First-principles data

Sc2Ni9Ga in P4/mmm, +1.2% biaxial strain in the (001) plane by DFT-LDA → density of electronic states g(E) within roughly 0.4 eV on either side of the Fermi level 1.027 states/eV per atom, spin polarisation near the Fermi level -2.53 %, largest atomic spin magnetic moment 0.047 μB
orthorhombic YInPt2O7 in #74 by DFT (PBEsol) (remark: without LO-TO splitting) → top zone-centre optical mode 707 cm-1
monoclinic Ag2ZnGeSSe3 in #8 by r2SCAN meta-GGA → average electron effective mass 0.09 m0
orthorhombic MgAsP in #21, +1.5% shear strain between [001] and [010] by DSH → absorption edge at α = 10 μm⁻¹ 2.749 eV, R(589 nm) 29.60 %, index of refraction n for 589 nm light 3.386, extinction coefficient κ (λ = 589 nm) 0.056, index of refraction n for 193 nm light 1.912, extinction coefficient κ (λ = 193 nm) 2.418